Simulation summary

monoclinic MgZn<sub>7</sub>O<sub>8</sub> [Pm, No. 6], uniaxial strain ε = +1.6% along [010] by r²SCAN+D3(BJ) -> directionally averaged hole effective mass (harmonic mean) 0.669 m_e
tetragonal CSi<sub>9</sub> [I-4, No. 82] by GLLB-SC -> directionally averaged hole effective mass (harmonic mean) 0.371 m_e
hexagonal In<sub>2</sub>GaAlS<sub>6</sub> [P-6m2, No. 187], at 2 GPa by revPBE+D3(BJ) -> directionally averaged hole effective mass (harmonic mean) 0.825 m_e
beta-quartz GeO2 [P6222] by GGA-PBE (remark: doubtful) -> directionally averaged hole effective mass (harmonic mean) 3.519 m_e
tetragonal HfGeSi<sub>2</sub>O<sub>8</sub> [I-4, No. 82] by GGA-PBEsol (remark: doubtful) -> directionally averaged hole effective mass (harmonic mean) 1.255 m_e
monoclinic CuTe<sub>2</sub>I [P2<sub>1</sub>/c, No. 14], [001]–[010] shear strain: +6.75% by r²SCAN -> directionally averaged hole effective mass (harmonic mean) 0.679 m_e
tetragonal CsRbGe<sub>2</sub>I<sub>6</sub> [P4/mmm, No. 123] by GGA-PBE -> directionally averaged hole effective mass (harmonic mean) 0.035 m_e
BaIn<sub>2</sub>Te<sub>4</sub>, 2D form by LDA -> directionally averaged hole effective mass (harmonic mean) 0.312 m_e
ScGaAs2O8 [P-4] by revPBE (remark: doubtful) -> directionally averaged hole effective mass (harmonic mean) 7.531 m_e
rhombohedral Zn<sub>5</sub>S<sub>2</sub>Te<sub>3</sub> [R3m, No. 160], uniaxial [1-100] strain of -2.25%, laterally clamped by GGA-PBEsol (remark: doubtful: the gap is so narrow that the bands may be inverted) -> directionally averaged hole effective mass (harmonic mean) 0.190 m_e
CsInCl4 [P42/nmc] by GGA-PBEsol (remark: doubtful) -> directionally averaged hole effective mass (harmonic mean) 5.491 m_e
cubic MgPb<sub>2</sub>TeO<sub>6</sub>, under biaxial strain of +1.5% in the (001) plane by AM05 (remark: doubtful) -> directionally averaged hole effective mass (harmonic mean) 1.520 m_e
Cu2InGaO4 [P-3m1], +1% biaxial strain in the (10-10) plane by GGA-PBE (remark: doubtful: the gap is so narrow that the bands may be inverted) -> directionally averaged hole effective mass (harmonic mean) 3.640 m_e
Sb2SeTe2, sheet by WC -> directionally averaged hole effective mass (harmonic mean) 0.227 m_e
willemite-II Si3N4 [I-43d], +3% biaxial strain in the (001) plane by r²SCAN+rVV10 (remark: doubtful) -> directionally averaged hole effective mass (harmonic mean) 1.355 m_e
orthorhombic CsRbSnBrI<sub>5</sub> [Imm2, No. 44] by r²SCAN (remark: doubtful) -> directionally averaged hole effective mass (harmonic mean) 0.886 m_e
hexagonal La<sub>2</sub>ZrN<sub>2</sub>S<sub>2</sub> [P-6m2, No. 187] by GGA-PBE -> directionally averaged hole effective mass (harmonic mean) 0.262 m_e
Ga2SeS [P-6m2] by r²SCAN+rVV10 -> directionally averaged hole effective mass (harmonic mean) 0.388 m_e
Li8HfO6 [R-3] by GGA-PBEsol -> directionally averaged hole effective mass (harmonic mean) 1.267 m_e
SnZrTiS<sub>6</sub>, 2D form by GGA-PBE -> directionally averaged hole effective mass (harmonic mean) 0.271 m_e
NaCdBO3 [C2/c] by PBEsol+D3(BJ) -> directionally averaged hole effective mass (harmonic mean) 1.569 m_e
CsN3 [P4/mmm] by GGA-PBEsol -> directionally averaged hole effective mass (harmonic mean) 2.037 m_e, VRH shear modulus G 5.41 GPa, modulus of elasticity (Hill average) 14.76 GPa, single-crystal elastic constant C11 29.38 GPa, single-crystal elastic constant C12 8.18 GPa
monoclinic GeSi<sub>2</sub>O<sub>6</sub> [C2, No. 5], uniaxial strain ε = -1.2% along [001] by GGA-PBEsol (remark: doubtful) -> directionally averaged hole effective mass (harmonic mean) 3.247 m_e
Ga5P2As3 [I-4m2], -2.4% biaxial strain in the (001) plane by GGA-PBE -> directionally averaged hole effective mass (harmonic mean) 0.159 m_e, strain energy E<sub>s</sub> 10.16 meV atom⁻¹, average of the two in-plane principal stresses (tension taken as positive) -3.045 GPa